First-principles data

Formula	Space group	Functional	Formation energy [eV per atom]
O₁₂Sc₂WY₄	P1	r2SCAN+rVV10	-3.66